Within LAK on r2SCAN geometries, a metal with a share of the trapped electrons at interstitial H (charge -1; with two electrons trapped on metals) in amorphous InGaZnO_x (In/Ga/Zn molar ratio 3/2/1) (remark: such values missed their lab check, which had only other elements; a learned potential made the glass; most sites may ionize in a larger cell; some sites include a lasting rearrangement of the glass; most sites are probably less stable than at charge +1) is found to have a ¹¹⁵In C_Q magnitude (mean of 45 In sites) of 259 MHz, a smallest absolute ¹¹⁵In quadrupole coupling constant C_Q among 45 sites where the atom is In of 103 MHz, a largest absolute ¹¹⁵In quadrupole coupling constant C_Q among 45 sites where the atom is In of 454 MHz, a spread (1 s.d.) in the absolute value of the nuclear quadrupole coupling constant C_Q of ¹¹⁵In among 45 sites where the atom is indium of 85 MHz, a mean absolute ¹¹⁵In NQCC (C_Q) for the 10 sites with 3 O in the first coordination shell of 296 MHz and a mean absolute ¹¹⁵In NQCC (C_Q) for the 22 sites with 4 O in the first coordination shell of 271 MHz.
Within HSE06 on r2SCAN geometries, a metal with a share of the trapped electrons at interstitial H (charge -1; with two electrons trapped on metals) in amorphous indium zinc oxide with an atomic In:Zn ratio of 5:1 (remark: such values missed their lab check, which had only other elements; a learned potential made the glass; most sites may ionize in a larger cell; some sites aren't minima in HSE06; most sites include a lasting rearrangement of the glass; most sites are probably less stable than at charge +1) is found to have a ¹¹⁵In C_Q magnitude (mean of 44 In sites) of 270 MHz, a smallest absolute ¹¹⁵In quadrupole coupling constant C_Q among 44 sites where the atom is In of 89 MHz, a largest absolute ¹¹⁵In quadrupole coupling constant C_Q among 44 sites where the atom is In of 449 MHz, a spread (1 s.d.) in the absolute value of the nuclear quadrupole coupling constant C_Q of ¹¹⁵In among 44 sites where the atom is indium of 96 MHz, a mean absolute ¹¹⁵In NQCC (C_Q) for the 13 sites with 3 O in the first coordination shell of 361 MHz and a mean absolute ¹¹⁵In NQCC (C_Q) for the 17 sites with 4 O in the first coordination shell of 216 MHz.
A metal with a share of the trapped electrons at interstitial H (charge -1; with two electrons trapped on metals) in non-crystalline InGaZnO₄ formed by cooling at 3 kelvin per picosecond was studied in r²SCAN (remark: such values missed their lab check, which had only other elements; a learned potential made the glass; most sites may ionize in a larger cell; some sites aren't minima in HSE06; most sites include a lasting rearrangement of the glass; most sites are probably less stable than at charge +1), where its mean absolute ¹¹⁵In NQCC (C_Q) for the 7 sites with 5 O in the first coordination shell equals 218 MHz.
A metal with a share of the trapped electrons at an O vacancy (charge 0) in amorphous-phase In₂O₃ was studied in LAK on r2SCAN geometries (remark: such values missed their lab check, which had only other elements; a learned potential made the glass; most sites may ionize in a larger cell; some sites aren't minima in HSE06; some sites include a lasting rearrangement of the glass), where its mean absolute ¹¹⁵In NQCC (C_Q) for the 11 sites with 5 O in the first coordination shell equals 168 MHz.
A metal with a share of the trapped electrons at an O vacancy (charge 0) in amorphous indium zinc oxide with an atomic In:Zn ratio of 2:1 was studied in LAK on r2SCAN geometries (remark: such values missed their lab check, which had only other elements; a learned potential made the glass; some sites may ionize in a larger cell; some sites aren't minima in HSE06; some sites include a lasting rearrangement of the glass), where its ¹¹⁵In C_Q magnitude (mean of 34 In sites) equals 223 MHz, its smallest absolute ¹¹⁵In quadrupole coupling constant C_Q among 34 sites where the atom is In equals 107 MHz, its largest absolute ¹¹⁵In quadrupole coupling constant C_Q among 34 sites where the atom is In equals 435 MHz, its spread (1 s.d.) in the absolute value of the nuclear quadrupole coupling constant C_Q of ¹¹⁵In among 34 sites where the atom is indium equals 78 MHz, its mean absolute ¹¹⁵In NQCC (C_Q) for the 9 sites with 3 O in the first coordination shell equals 260 MHz and its mean absolute ¹¹⁵In NQCC (C_Q) for the 22 sites with 4 O in the first coordination shell equals 221 MHz.
Within LAK on r2SCAN geometries, a metal with a share of the trapped electrons at interstitial H (charge -1; with two electrons trapped on metals) in amorphous InGaZnO_x (In/Ga/Zn molar ratio 4/2/3) (remark: such values missed their lab check, which had only other elements; a learned potential made the glass; most sites may ionize in a larger cell; some sites include a lasting rearrangement of the glass; most sites are probably less stable than at charge +1) is found to have a ¹¹⁵In C_Q magnitude (mean of 30 In sites) of 271 MHz, a smallest absolute ¹¹⁵In quadrupole coupling constant C_Q among 30 sites where the atom is In of 83 MHz, a largest absolute ¹¹⁵In quadrupole coupling constant C_Q among 30 sites where the atom is In of 429 MHz, a spread (1 s.d.) in the absolute value of the nuclear quadrupole coupling constant C_Q of ¹¹⁵In among 30 sites where the atom is indium of 94 MHz, a mean absolute ¹¹⁵In NQCC (C_Q) for the 9 sites with 3 O in the first coordination shell of 332 MHz and a mean absolute ¹¹⁵In NQCC (C_Q) for the 16 sites with 4 O in the first coordination shell of 275 MHz.
A metal with a share of the trapped electrons at an O vacancy holding one H (charge -1; with two electrons trapped on metals) in amorphous indium gallium oxide with an atomic In:Ga ratio of 1:1 was studied in LAK on r2SCAN geometries (remark: such values missed their lab check, which had only other elements; a learned potential made the glass; some sites may ionize in a larger cell; some sites aren't minima in HSE06; some sites include a lasting rearrangement of the glass; most sites are probably less stable than at charge +1), where its mean absolute ¹¹⁵In NQCC (C_Q) for the 13 sites with 4 O in the first coordination shell equals 302 MHz and its mean absolute ¹¹⁵In NQCC (C_Q) for the 8 sites with 5 O in the first coordination shell equals 246 MHz.
A metal with a share of the trapped electrons at an O vacancy holding one H (charge -1; with two electrons trapped on metals) in amorphous In-Ga-Zn oxide (In:Ga:Zn = 2:3:1) was studied in LAK on r2SCAN geometries (remark: such values missed their lab check, which had only other elements; a learned potential made the glass; some sites may ionize in a larger cell; some sites aren't minima in HSE06; some sites include a lasting rearrangement of the glass; most sites are probably less stable than at charge +1), where its ¹¹⁵In C_Q magnitude (mean of 26 In sites) equals 257 MHz, its smallest absolute ¹¹⁵In quadrupole coupling constant C_Q among 26 sites where the atom is In equals 91 MHz, its largest absolute ¹¹⁵In quadrupole coupling constant C_Q among 26 sites where the atom is In equals 403 MHz, its spread (1 s.d.) in the absolute value of the nuclear quadrupole coupling constant C_Q of ¹¹⁵In among 26 sites where the atom is indium equals 78 MHz, its mean absolute ¹¹⁵In NQCC (C_Q) for the 6 sites with 3 O in the first coordination shell equals 304 MHz and its mean absolute ¹¹⁵In NQCC (C_Q) for the 14 sites with 4 O in the first coordination shell equals 248 MHz.
Within HSE06 on r2SCAN geometries, a metal with a share of the trapped electrons at interstitial H (charge -1; with two electrons trapped on metals) in amorphous InGaZnO_x (In/Ga/Zn molar ratio 5/1/6) (remark: such values missed their lab check, which had only other elements; a learned potential made the glass; most sites may ionize in a larger cell; some sites aren't minima in HSE06; most sites include a lasting rearrangement of the glass; most sites are probably less stable than at charge +1) is found to have a ¹¹⁵In C_Q magnitude (mean of 34 In sites) of 310 MHz, a smallest absolute ¹¹⁵In quadrupole coupling constant C_Q among 34 sites where the atom is In of 88 MHz, a largest absolute ¹¹⁵In quadrupole coupling constant C_Q among 34 sites where the atom is In of 555 MHz, a spread (1 s.d.) in the absolute value of the nuclear quadrupole coupling constant C_Q of ¹¹⁵In among 34 sites where the atom is indium of 91 MHz, a mean absolute ¹¹⁵In NQCC (C_Q) for the 13 sites with 3 O in the first coordination shell of 320 MHz and a mean absolute ¹¹⁵In NQCC (C_Q) for the 15 sites with 4 O in the first coordination shell of 308 MHz.